Computed values

## RuAl in Pm-3m, diffusion of interstitial S, S adjacent to 4 Ru and 3 Al at the highest saddle of the three-dimensional diffusion path, with host Ru shifted out of lattice positions
DFT-r2SCAN results
Bader charge of S: -1.16 e
Bader volume of S: 14.4 Å³